Simulation summary

We ran EAM (force field) on Zr4Ti4Cu3Ag [I4mm] (remark: doubtful: it relaxed to a cell whose proportions differ from the given one's by over 8%) and found that its G_VRH is 30.35 GPa, its Young's modulus (Voigt–Reuss–Hill average) is 83.64 GPa, its highest zone-center phonon frequency of the computed cell is 267.0 1/cm, its isotropic Poisson ratio (VRH) is 0.378, its polycrystalline longitudinal sound velocity is 4.800 km s⁻¹ and its polycrystalline shear wave velocity is 2.125 km s⁻¹.
We ran r2SCAN+SOC on Li substituting for Pd (site 2 of 3) in La2Pd4AgSi3 [P-4m2] (1 in 16) (remark: doubtful: it includes the strain energy of another functional's geometry) and found that its substitutional energy is 1.06 eV.
We ran PBEsol on MgRuRhSi [F-43m] (remark: without LO-TO splitting) and found that its highest Γ-point phonon frequency is 367 1/cm.
When a neutral V_Si center (site 1 of 5) in CGe6Si5 [Pm] (72-atom supercell, referenced to the pure elements) is calculated with MACE-MPA-0 (machine-learned potential) (remark: doubtful: a label or description may not fit the structure that was computed), the defect formation enthalpy ΔHf is 1.24 eV.
We ran PBEsol on a (10-11) slab of Ge6Ni6V [P6/mmm] (3.8-Å-thick slab) and found that its calculated electronic band gap is 0.00 eV.
We ran PBEsol on a (010) slab of As3Fe2Ti4 [Amm2] (22.1-Å-thick slab) and found that its electron work function is 4.00 eV.
We ran LDA on a (11-20) slab of ordered Cd0.4Zn0.6S0.2Te0.8 [R3m] (6.5-Å-thick slab) and found that its ionisation energy is 5.57 eV.
When SrNi2Zn3 [P6/mmm] is calculated with vdW-DF3-opt2, the density of states within about 0.4 eV of the Fermi energy is 0.508 states/eV per atom.
When a neutral Al-on-Ga antisite in Co3GaAl3 [R-3m] (28-atom cell, from the pure elements) is calculated with PET-OMat-S (machine-learned potential), the defect formation enthalpy ΔHf is -0.45 eV.
When a (11-20) slab of N3ScY2 [P-3m1] (5.0-Å-thick slab) is calculated with HSEsol, the calculated electronic band gap is 0.73 eV.
We ran PBEsol on a (110) slab of ordered CoIn0.2Al0.8 [P4/mmm] (4.0-Å-thick slab) and found that its mean nearest-neighbor separation is 2.433 Å, its height difference between the highest and lowest nuclei in the film is 2.690 Å and its shortest interatomic contact is 2.340 Å.
We ran PBEsol on a (10-10) slab of Ge2Pd3SiTi3 [P-62m] (22.6-Å-thick slab) and found that its surface energy σ is 2.24 J/m².
We ran r2SCAN+D3(BJ)-ATM on a (10-10) slab of GeHf3Si2Ti3 [P-62m] (18.1-Å-thick slab) and found that its surface energy σ is 2.79 J/m².
When a neutral Te_i center in P3Sc4Te [P63/mmc] (48-atom supercell, referenced to the pure elements) is calculated with AM05 (remark: doubtful: it includes the strain energy of another functional's geometry), the defect formation enthalpy ΔHf is 3.53 eV.
We ran PBEsol on a (110) slab of B2 HfRu (18.1-Å-thick slab) and found that its density of states within about 0.2 eV of the Fermi energy is 0.438 states/eV per atom.
We ran HSE06 on a Cd_Mo center in ε-molybdenum trioxide (substitution level 1/8) (remark: doubtful: it includes the strain energy of another functional's geometry) and found that its substitutional energy is 10.55 eV.